| Crystal | Space group | System | Theory | Remark | Result |
|---|---|---|---|---|---|
| hexagonal Ni5Ge2Bi (0001) | P63/mmc | - | DFT-r2SCAN | on the Ni side of (0001), next to Ni | barrier to splitting gaseous H2 in r2SCAN 0.58 eV; barrier to splitting adsorbed H2 in r2SCAN 1.22 eV; transition-state energy for splitting H2 in r2SCAN 0.58 eV; energy of H2's fragments side by side in r2SCAN -0.07 eV |
| cubic Mg3Ni2Sn (100) | Fd-3m | - | DFT-r2SCAN | on the second side of (100), nearest to Ni | barrier to splitting gaseous H2 in r2SCAN 0.04 eV |
| tetragonal ordered ZrSiTe0.5Se0.5 (001) | P4mm | - | DFT-r2SCAN | on the Se side of (001), nearest to Se and Zr | barrier to splitting gaseous H2 in r2SCAN 2.07 eV; transition-state energy for splitting H2 in r2SCAN 2.07 eV; energy of H2's fragments side by side in r2SCAN 1.81 eV |
| cubic NiSiTe (100) | P213 | - | DFT-r2SCAN | on (100), next to Ni | barrier to splitting gaseous H2 in r2SCAN 0.36 eV; transition-state energy for splitting H2 in r2SCAN 0.36 eV |
| rhombohedral CaYO2 (0001) | R-3m | - | DFT-r2SCAN | on (0001), nearest to Ca | barrier to splitting gaseous H2 in r2SCAN 0.2 eV; transition-state energy for splitting H2 in r2SCAN 0.20 eV |
| monoclinic Y6Mg6N4Se7Br2F2 (20-3) | C2/m | - | DFT-r2SCAN | on (20−3), next to N and Y | barrier to splitting gaseous H2 in r2SCAN 0.05 eV; barrier to splitting adsorbed H2 in r2SCAN 0.20 eV; transition-state energy for splitting H2 in r2SCAN 0.05 eV; energy of H2's fragments side by side in r2SCAN -0.97 eV |
| monoclinic NbCuAu7In (113) | Cm | - | DFT-r2SCAN | on the second side of (113), with the saddle 0.29 eV below the gas | barrier to splitting gaseous H2 in r2SCAN 0 eV |
| orthorhombic Cs4B5C25 (100) | Amm2 | - | DFT-r2SCAN | on the second side of (100), next to B and Cs | barrier to splitting gaseous H2 in r2SCAN 1.17 eV; barrier to splitting adsorbed H2 in r2SCAN 1.30 eV; transition-state energy for splitting H2 in r2SCAN 1.17 eV; energy of H2's fragments side by side in r2SCAN 1.11 eV |
| Ru5Os3PdPt | Pm | (001) surface | DFT-r2SCAN | on the Pd side of (001), with the saddle 0.01 eV below the gas | barrier to splitting gaseous H2 in r2SCAN 0 eV |
| tetragonal TaNb4S4 (110) | I4/m | - | DFT-r2SCAN | on (110), next to Nb | barrier to splitting gaseous H2 in r2SCAN 0.02 eV; barrier to splitting adsorbed H2 in r2SCAN 0.37 eV; transition-state energy for splitting H2 in r2SCAN 0.02 eV; energy of H2's fragments side by side in r2SCAN -0.13 eV |
| tetragonal Ta16Ru7 (001) | I4/mmm | - | DFT-r2SCAN | on (001), with the saddle 0.57 eV below the gas | barrier to splitting gaseous H2 in r2SCAN 0 eV |
| monoclinic AlZr3Si2Se3 (001) | P21/m | - | DFT-r2SCAN | on (001), nearest to Se and Zr | barrier to splitting gaseous H2 in r2SCAN 1.87 eV; energy of H2's fragments side by side in r2SCAN 1.58 eV; transition-state energy for splitting H2 in r2SCAN 1.87 eV |
| trigonal La6SiTe5 (01-14) | P-3m1 | - | DFT-r2SCAN | on (01−14), next to La | barrier to splitting gaseous H2 in r2SCAN 0.13 eV; barrier to splitting adsorbed H2 in r2SCAN 0.27 eV; transition-state energy for splitting H2 in r2SCAN 0.13 eV |
| B3 BeS (110) | - | - | DFT-r2SCAN | on (110), next to Be and S | barrier to splitting gaseous H2 in r2SCAN 1.06 eV; energy of H2's fragments side by side in r2SCAN 0.98 eV; transition-state energy for splitting H2 in r2SCAN 1.06 eV |
| cubic Zr32C31 (100) | Pm-3m | - | the study of a molecule's splitting in DFT (r2SCAN, on a path from the gas that only a learned potential relaxed) | on the Zr8C7 side of (100) | barrier to splitting gaseous H2 in r2SCAN 0 eV |
| orthorhombic Ti4PdZnGa10 (001) | Pmmm | - | DFT-r2SCAN | on the PdZn side of (001), next to Pd | barrier to splitting gaseous H2 in r2SCAN 0.47 eV; transition-state energy for splitting H2 in r2SCAN 0.47 eV |
| orthorhombic Rh2BiSb (101) | Pmn21 | - | DFT-r2SCAN | on the Bi side of (101), nearest to Rh | barrier to splitting gaseous H2 in r2SCAN 0.08 eV |
| orthorhombic VMnSn2Sb2 (010) | F222 | - | DFT-r2SCAN | on the Sn side of (010), nearest to V | barrier to splitting gaseous H2 in r2SCAN 0.23 eV |
| trigonal HfInB (0001) | P-3m1 | - | DFT-r2SCAN | on (0001), next to In | barrier to splitting gaseous H2 in r2SCAN 1.44 eV; transition-state energy for splitting H2 in r2SCAN 1.44 eV; energy of H2's fragments side by side in r2SCAN 0.68 eV |
| Sr2ThO4 | Pbam | (010) surface | DFT-r2SCAN | on (010), next to O and Th | barrier to splitting gaseous H2 in r2SCAN 0.18 eV; barrier to splitting adsorbed H2 in r2SCAN 0.31 eV; transition-state energy for splitting H2 in r2SCAN 0.18 eV |
| VNiSb | F-43m | (311) surface | DFT-r2SCAN | on the Ni side of (311), with the saddle 0.31 eV below the gas | barrier to splitting gaseous H2 in r2SCAN 0 eV |
| orthorhombic BaTiN2 (010) | Cmce | - | DFT-r2SCAN | on (010), with the saddle 0.04 eV below the gas | barrier to splitting gaseous H2 in r2SCAN 0 eV |
| monoclinic Co2ZnGa4Ge (111) | P2 | - | DFT-r2SCAN | on the CoGa2 side of (111), nearest to Co | barrier to splitting gaseous H2 in r2SCAN 0.06 eV |
| tetragonal Y2BiO2 (103) | I4/mmm | - | DFT-r2SCAN | on (103), next to O and Y | barrier to splitting gaseous H2 in r2SCAN 0.72 eV; barrier to splitting adsorbed H2 in r2SCAN 0.83 eV; transition-state energy for splitting H2 in r2SCAN 0.72 eV; energy of H2's fragments side by side in r2SCAN 0.37 eV |
| orthorhombic Ni2GaSn (010) | Pmn21 | - | DFT-r2SCAN | on (010), nearest to Ni | barrier to splitting gaseous H2 in r2SCAN 0.3 eV |
| cubic Cu2NiSn (110) | F-43m | - | DFT-r2SCAN | on (110), nearest to Ni | barrier to splitting gaseous H2 in r2SCAN 0.13 eV |
| hexagonal Nb6As7 (0001) | P-6m2 | - | DFT-r2SCAN | on (0001), nearest to As | barrier to splitting gaseous H2 in r2SCAN 0.65 eV; transition-state energy for splitting H2 in r2SCAN 0.65 eV; energy of H2's fragments side by side in r2SCAN -0.45 eV |
| NaCaZnSiC6 | P3m1 | (0001) surface | DFT-r2SCAN | on the Na side of (0001), nearest to Na and Si | barrier to splitting gaseous H2 in r2SCAN 0.7 eV; transition-state energy for splitting H2 in r2SCAN 0.70 eV; energy of H2's fragments side by side in r2SCAN 0.57 eV |
| orthorhombic TcGaGe (010) | Cmcm | - | DFT-r2SCAN | on (010), next to Ga and Ge | barrier to splitting gaseous H2 in r2SCAN 0.53 eV; transition-state energy for splitting H2 in r2SCAN 0.53 eV; energy of H2's fragments side by side in r2SCAN -0.36 eV |
| tetragonal MgTaN2 (001) | I41/amd | - | DFT-r2SCAN | on (001), next to N and Ta | barrier to splitting gaseous H2 in r2SCAN 0.39 eV; barrier to splitting adsorbed H2 in r2SCAN 0.52 eV; transition-state energy for splitting H2 in r2SCAN 0.39 eV; energy of H2's fragments side by side in r2SCAN -0.17 eV |
| tetragonal Ti9Fe4Ir3Bi2 (001) | P4mm | - | DFT-r2SCAN | on the Bi side of (001), next to Fe | barrier to splitting gaseous H2 in r2SCAN 0.5 eV; transition-state energy for splitting H2 in r2SCAN 0.50 eV |
| LiRuGaSn | F-43m | (111) surface | DFT-r2SCAN | on the second side of (111), nearest to Ru | barrier to splitting gaseous H2 in r2SCAN 0.35 eV |